Calculated properties

GGA-PBE gives the (100) surface of orthorhombic TiFeB2 (space group #31) (9.1 Å film) (remark: not the ground state) a net magnetic moment μ of 0.17 μB per atom.

PBE+D3(BJ) gives a nanosheet of monoclinic VSnS4 (space group #10) (1 layer) a net magnetic moment μ of 0.12 μB per atom.

r²SCAN gives the (001) surface of tetragonal Fe2Si (space group #139) (13.2 Å film) a net magnetic moment μ of 1.31 μB per atom.

DFT-LDA gives the (100) surface of orthorhombic MnCoSi (space group #62) (5.7 Å film) a net magnetic moment μ of 1.32 μB per atom.

GGA-PBE predicts that rhombohedral AuCrO2 (space group #166) has a net magnetic moment μ of 0.75 μB per atom.

r²SCAN+rVV10 predicts that the (11-20) surface of rhombohedral NaCrSe2 (space group #166) (7.4 Å film) has a net magnetic moment μ of 0.75 μB per atom.

GGA-PBE predicts that the (0001) surface of Ir2Ni (space group P-3m1) (12.8 Å film) has a net magnetic moment μ of 0.25 μB per atom.

WC gives RhCo (space group P63/mmc) a net magnetic moment μ of 1.11 μB per atom.

RPBE predicts that the (110) surface of tetragonal RhCo4 (space group #87) (11.9 Å film) has a net magnetic moment μ of 1.58 μB per atom.

GGA-PBEsol gives the (100) surface of orthorhombic ZrCoH3 (space group #63) (3.5 Å film) a net magnetic moment μ of 0.23 μB per atom.

rev-vdW-DF2 gives rhombohedral CoSnCl6 (space group #146) a net magnetic moment μ of 0.38 μB per atom.

rev-vdW-DF2 gives NiPO3 (space group C2/m) (remark: not the ground state) a net magnetic moment μ of 0.40 μB per atom.

r²SCAN gives Mg2ZnCuO4 (space group Pm) a net magnetic moment μ of 0.12 μB per atom.

LDA (VWN) gives Fe3Co2Ni (space group P4/mmm) a net magnetic moment μ of 2.05 μB per atom.

GGA-PBEsol gives triclinic Na2LiNi3O6 (space group #2) a net magnetic moment μ of 0.25 μB per atom.

DFT-LDA gives a nanosheet of trigonal CrI3 (space group #151) (2 layers) a net magnetic moment μ of 0.75 μB per atom.